Calculated properties

According to PBEsol, the (001) surface of FeNi (P4/mmm) (L10 structure, 17.7 Å slab, relaxed in the 1×1 cell, cut between atomic planes 1.77 Å apart, with Ni outermost on one side and Fe on the other, on the side cut with Ni outermost, for the outermost Ni atom) has a z − z_bulk (z along the outward surface normal) of -0.08 Å, a displacement parallel to the surface from the ideal bulk site of 0.00 Å, a Bader effective charge Q of -0.15 e, a closest Ni-Fe contact of 2.426 Å and an atomic magnetic moment of 0.72 μ_B.
According to r²SCAN+rVV10, the band of the skeletal bend at CH bonded to two C and Mg (mixed with the bend of CH bonded to two C and Mg; the higher in wavenumber of 2 such; 2 modes per cell) at the reacting site after the step O-SiMe3* + MgCp2 → O-Mg(C5H5)* + Si(C5H5)Me3 (earlier: SiMe3(NMe2) binds at O-H and loses NMe2 as HNMe2) on hydroxylated α-cristobalite SiO2(101) (single silanols, 4.9 OH/nm²) (1.6 nm² surface cell) (remark: not checked against measurements; the product may have lower forms) has an absolute IR intensity A per cell (E-field perpendicular to the surface) of 0.1 km/mol.
At the PBEsol on HSE06 geometries level, O on As's site next to Sn on Ga's site in zinc-blende GaAs (F-43m) (charge +1, spin 1/2, about C3v symmetry, nucleus: As with 4 Ga at 2.45 to 2.46 Å, 6.26 Å from the atom with the most spin, mean of 3 alike) (remark: this charge is never the stable one; the isotropic part lacks core polarization; in a test radical the isotropic part was over 25% off the all-electron value) shows an A_iso(⁷⁵As) of 20.0 MHz and a ⁷⁵As dipolar hyperfine coupling A_dip (A∥ = A_iso + 2A_dip) of 8.06 MHz.
According to optB86b-vdW on r²SCAN geometries, Cd migration by the vacancy mechanism in Ti5Si3 (P63/mcm) (on Ti's site, paired with a vacancy of Ti) (remark: not checked against measurements; an upper bound; activation energies built on it missed their lab check) has a migration barrier E_m (∥ [001]) of 2.68 eV, an upper limit on the migration energy for diffusion in all three dimensions of 3.51 eV and an E_saddle,max (solute hops) − E_min (solute–vacancy pair) of 1.08 eV.
At the binary-encounter-Bethe (BEB) theory on G0W0 levels//ωB97X-D3(BJ) level, gaseous SnF(NH2)2 (name: diamidofluorotin) (remark: not checked against measurements) shows an electron energy at which the ionization cross section peaks of 78 eV.
According to r2SCAN, La on Hf's site near the interface of monoclinic HfO2(001) on amorphous SiO2 (site bonded to 7 O atoms, 0.9 Å on the monoclinic HfO2 side of interface 2) (remark: one site in one model; a metastable level in HSE06; the same calculation in HSE06 missed its lab check) has a trap level E_t(0/-1) above E_V of monoclinic HfO2 of 0.81 eV.
According to LAK on r²SCAN geometries, a Zn atom (bonded to 4 O at 1.92 to 2.08 Å) in a-Ga-Zn-O (cation ratio Ga:Zn = 1:5) (non-defective cell, melt-quench realization 7) (remark: such values missed their lab check; a learned potential made the glass) has a ⁶⁷Zn quadrupolar coupling constant C_Q of -22.3 MHz.
At the r²SCAN-D4//ωB97X-D3(BJ) level, gas-phase abstraction from Al(C2H5)3 by atomic chlorine to form Al(CH3CH)(C2H5)2 and HCl shows a 298 K reaction enthalpy of -61.4 kJ mol⁻¹.
At the HSE06 level, V_Ga near the interface of Al2O3 with the (110) face of In0.5Ga0.5As (site 1.0 Å inside In0.5Ga0.5As from interface 1, where the upper (110) face of In0.5Ga0.5As meets Al2O3, with 3 As and 1 O nearest neighbours) (remark: one site in one model; one charge is only metastable; the defect moves or rebonds away from this site; includes a wider rearrangement of the stack; not converged with the cell's size; this method missed its lab check) shows a thermodynamic charge transition level ε(+1/0) referenced to the In0.5Ga0.5As valence band maximum of 0.60 eV, a distance below the In0.5Ga0.5As CBM of the Fermi level at which charge states +1 and 0 have equal formation energy of -0.08 eV, an E_t − E_v (+1/0), a-Al2O3 of 4.70 eV and a CTL (+1/0) depth below the a-Al2O3 CBM of 0.74 eV.
At the HSE06 level, Au on Si's site next to Ga on Si's site in diamond cubic Si (Fd-3m) (charge +1, spin 1/2, about Cs symmetry, nucleus: Si with 4 Si at 2.36 Å, 3.78 Å from the atom with the most spin) shows a spin-up minus spin-down electron count in the atom's Voronoi cell of 0.021 electrons, a s-orbital spin population in the atom's PAW sphere of 0.001 electrons, an atomic p spin population ρ_p (PAW sphere) of 0.009 electrons and a d-orbital spin population in the atom's PAW sphere of 0.001 electrons.
According to HSE06, N-decorated O vacancy near the interface of amorphous ZrO2 on amorphous SiO2 (d_int = 1.2 Å (in a-ZrO2, from interface #1)) (remark: one site in one model; the defect moves or rebonds away from this site) has a total spin magnetisation in charge state +1 of 0.00 μ_B, a length of the shortest bond formed by the N atom, with O, charge state +1 of 1.464 Å and a q_IAO(N), charge state +1 of -0.61 e.
According to PBEsol, the band of the antisymmetric N-C stretch of CH3 bonded to N (one mode per cell) at the reacting site after the step SiMe3(NMe2) → SiMe3* + NMe2* on bare GaN(10-10) (1.0 nm² cell) (remark: the product may have lower forms) has a d_avg of the bonds involved in the stretching mode of 1.442 Å.
According to r²SCAN+rVV10//rev-vdW-DF2, the reaction Ir(EtCp)(cod)* → Ir(EtCp)* + cod* on Ir(211) precovered with 7.7 O per nm² (1.82 nm² cell, cod: 1,5-cyclooctadiene) (remark: the same calculation in rev-vdW-DF2 missed its lab check on clean surfaces' barriers) has a transition-state energy relative to the adsorbed reactant of 1.27 eV.
At the r²SCAN+rVV10 level, the band of the skeletal bend at C bonded to two C and O (mixed with the skeletal bend at CH bonded to two C and Ru; rock of CH3 bonded to C; the highest in wavenumber of 4 such; one mode per cell) at the reacting site after the step Cu(acac)2 → Cu(acac)* + acac* on clean Ru(0001) (1.0 nm² surface cell) (remark: the product may have lower forms) shows a contribution of the assigned motion to the band of 41 %.
According to HSE06, the fluorine–titanium complex (FO–TiHf) in HfZrO4 (Pc) (chemically ordered alloy, most stable configuration at every charge state) (remark: the supercell may bias an open shell's anisotropy; not checked against measurements) has a slope of the defect formation energy versus biaxial strain in the (001) plane (tensile positive) for charge state 0 of 32 meV/% and a strain derivative of the defect formation energy under uniaxial tension along [100], charge state 0 of 10 meV/%.
According to r2SCAN, an isolated [110] wire in vacuum, 0.56 nm in diameter, of Al3Zr (I4/mmm) (D0₂₃-type, 8 atoms per period along the axis, Al6Zr2) (remark: this method missed its lab check on elements' work functions; partly reconstructed from the ideal cut; magnetic here, unlike the bulk, perhaps spuriously) has a workfunction ϕ of 3.57 eV.